DFT results

Task: estimate the HSE06+SOC result for electrons in PbC10N2H8Br2 (C2/m).
Answer: maximum PF/τ at room temperature 5.5 ×10¹⁰ W/(m K² s), maximum PF/τ at 600 K 6.6 ×10¹⁰ W/(m K² s) and maximum PF/τ at 900 K 5.7 ×10¹⁰ W/(m K² s)

Task: estimate the r2SCAN+SOC result for holes in HfBa4O6 (R-3c).
Answer: maximum PF/τ at room temperature 4.9 ×10¹⁰ W/(m K² s), maximum PF/τ at 600 K 11 ×10¹⁰ W/(m K² s) and maximum PF/τ at 900 K 13 ×10¹⁰ W/(m K² s)

Q: What does r2SCAN+SOC give for holes in zinc-blende CdSe (F-43m) (remark: The undoped crystal's own electrons and holes change the coefficient by 10 μV/K or more up to 10¹⁸ per cm³ at 900 K, and the second set's often at heavier doping and lower temperature too. Those values hang on the gap, and on giving electrons and holes the same relaxation time. r2SCAN usually makes a gap too narrow. HSE06 gives these bands a gap of 1.39 eV)?
A: The maximum PF/τ at room temperature is 6.9 ×10¹⁰ W/(m K² s), the maximum PF/τ at 600 K is 26 ×10¹⁰ W/(m K² s) and the maximum PF/τ at 900 K is 54 ×10¹⁰ W/(m K² s).

Q: What does r2SCAN+SOC give for n-type conduction in CsCl-type BaS?
A: The maximum PF/τ at room temperature is 7.4 ×10¹⁰ W/(m K² s), the maximum PF/τ at 600 K is 20 ×10¹⁰ W/(m K² s) and the maximum PF/τ at 900 K is 38 ×10¹⁰ W/(m K² s).

Task: estimate the HSE06+SOC result for holes in elpasolite YNaCs2F6 (remark: The holes are so heavy that they may hop rather than move in bands, which the calculation assumes).
Answer: maximum PF/τ at room temperature 14 ×10¹⁰ W/(m K² s), maximum PF/τ at 600 K 18 ×10¹⁰ W/(m K² s) and maximum PF/τ at 900 K 18 ×10¹⁰ W/(m K² s)

Task: estimate the r2SCAN+SOC result for holes in 2H-GaP.
Answer: maximum PF/τ at room temperature 6.2 ×10¹⁰ W/(m K² s), maximum PF/τ at 600 K 21 ×10¹⁰ W/(m K² s) and maximum PF/τ at 900 K 42 ×10¹⁰ W/(m K² s)

Q: What does r2SCAN+SOC give for holes in cotunnite-type PbBr2?
A: The maximum PF/τ at room temperature is 22 ×10¹⁰ W/(m K² s), the maximum PF/τ at 600 K is 32 ×10¹⁰ W/(m K² s) and the maximum PF/τ at 900 K is 36 ×10¹⁰ W/(m K² s).

Q: What does HSE06+SOC give for n-type conduction in Ir2CaP2 (P3_221)?
A: The maximum PF/τ at room temperature is 14 ×10¹⁰ W/(m K² s), the maximum PF/τ at 600 K is 36 ×10¹⁰ W/(m K² s) and the maximum PF/τ at 900 K is 50 ×10¹⁰ W/(m K² s).